Compound	Space group	Case	Functional	Result
Ca1 Fe2 O6 Sr1	#123	+3% biaxial strain in the (100) plane, other dimensions held	PBE	average nearest-neighbor distance 2.094 Å; minimum first-shell distance around Ca 2.693 Å; maximum distance from Ca to its first-shell neighbors 2.747 Å
YTaO4	P21	+3.38% shear strain between [001] and [010]	PBEsol	average nearest-neighbor distance 2.034 Å; minimum first-shell distance around Ta 1.968 Å; maximum distance from Ta to its first-shell neighbors 2.193 Å
Ga1 In2 P3	#119	-3% biaxial strain in the (001) plane, other dimensions held	PBEsol	average nearest-neighbor distance 2.409 Å; minimum first-shell distance around In 2.477 Å; maximum distance from In to its first-shell neighbors 2.485 Å
ordered Ge0.5625Si0.4375	#6	+2.4% biaxial strain in the (100) plane, other dimensions held	PBEsol	average nearest-neighbor distance 2.425 Å; minimum first-shell distance around Si 2.396 Å; maximum distance from Si to its first-shell neighbors 2.470 Å
Br1 C1 Na1 Sr2	#99	+1.5% uniaxial strain along [100], other dimensions held	PBE	average nearest-neighbor distance 2.740 Å; minimum first-shell distance around Br 3.217 Å; maximum distance from Br to its first-shell neighbors 3.242 Å
BiAs	R3m	on the lattice of SbAs	r²SCAN	average nearest-neighbor distance 2.781 Å; average Bi-site bond length (3 nearest neighbors) 2.781 Å
CaI2 (calcium iodide)	#58	+1.6% uniaxial strain along [010], other dimensions held	PBEsol	average nearest-neighbor distance 3.096 Å; minimum first-shell distance around I 3.096 Å; maximum distance from I to its first-shell neighbors 3.149 Å
Bi1 Br1 O4 Sb1 Y1	#139	+1.5% biaxial strain in the (001) plane, other dimensions held	PBEsol	average nearest-neighbor distance 2.340 Å; minimum first-shell distance around Y 2.373 Å; maximum distance from Y to its first-shell neighbors 2.373 Å
Ni1 O3 Sc1	#99	on the lattice of ScFeO3	PBEsol	average nearest-neighbor distance 1.942 Å; average Ni-site bond length (5 nearest neighbors) 1.888 Å
Ca1 O12 Pb2 Sr1 Ti4	#139	on the lattice of Ba2SrCaTi4O12	LDA	average nearest-neighbor distance 2.090 Å; average Pb-site bond length (12 nearest neighbors) 2.776 Å
tetradymite-type Sb2SeTe2	R-3m	+2.25% shear strain between [11-20] and [0001]	PBE+D3(BJ)	average nearest-neighbor distance 2.979 Å; minimum first-shell distance around Te 2.978 Å; maximum distance from Te to its first-shell neighbors 2.990 Å
Cs1 Sc1 Se1 Te1	#69	on the lattice of CsAlSeTe	PBE	average nearest-neighbor distance 2.861 Å; average Sc-site bond length (4 nearest neighbors) 2.686 Å
B1 N2 Sc1	#160	on the lattice of InBN2	PBEsol	average nearest-neighbor distance 1.721 Å; average Sc-site bond length (4 nearest neighbors) 2.038 Å
Hg1 Se1 Te1 Zn1	#156	on the lattice of CdZnSeTe	PBEsol	average nearest-neighbor distance 2.584 Å; average Hg-site bond length (4 nearest neighbors) 2.721 Å
Ca2 Ge1 N4 Ti1	#82	-3% uniaxial strain along [100], other dimensions held	PBEsol	average nearest-neighbor distance 1.987 Å; minimum first-shell distance around Ge 1.855 Å; maximum distance from Ge to its first-shell neighbors 1.866 Å
ordered Mg0.2Zn0.8O	#166	+3.38% shear strain between [0001] and [11-20]	PBE	average nearest-neighbor distance 2.128 Å; minimum first-shell distance around Zn 2.133 Å; maximum distance from Zn to its first-shell neighbors 2.221 Å